Simulation summary

NbO₂, 2D sheet, uniaxially strained by +0.8% along a shortest lattice vector by PET-OMAD-S (machine-learned potential) => energy relative to the unstrained cell 0.552 meV/atom, uniaxial stress, positive in tension 0.938 N/m
BaSrTi2O6 (Fm-3m), +3% biaxial strain in the (111) plane, other dimensions held by PET-MAD-S 1.6 (machine-learned potential) => energy relative to the unstrained cell 27.47 meV/atom, mean in-plane stress, positive in tension 11.19 GPa
rhombohedral Sb (R3̄m), uniaxial strain ∥ [112̄0]: +0.5% by PET-MAD-S 1.6 (machine-learned potential) => energy relative to the unstrained cell 0.128 meV/atom, uniaxial stress, positive in tension 0.253 GPa
Al₉Nb₃Ti₄ (P4/mmm), -2% isotropic strain within the (001) plane by PET-OMAD-S (machine-learned potential) => energy relative to the unstrained cell 6.989 meV/atom, mean in-plane stress, positive in tension -3.584 GPa
CuPt-ordered AlGaAs₂ (R3m), -1% isotropic strain within the (0001) plane by PBE+D3(BJ) => energy relative to the unstrained cell 2.264 meV/atom, mean in-plane stress, positive in tension -1.620 GPa
tetragonal WO₃ (P4/nmm), +1.5% isotropic strain within the (001) plane by DFT (PBEsol) => energy relative to the unstrained cell 8.967 meV/atom, mean in-plane stress, positive in tension 7.157 GPa
Ge₅Si₉ (R3m), (0001)-plane biaxial strain: -4.5%, cell clamped out of plane by DFT (PBEsol) => energy relative to the unstrained cell 64.06 meV/atom, mean in-plane stress, positive in tension -11.73 GPa
W5Mo (Cmmm), -3% uniaxial strain along [100], other dimensions held by EAM (force field) => energy relative to the unstrained cell 23.47 meV/atom, uniaxial stress, positive in tension -15.91 GPa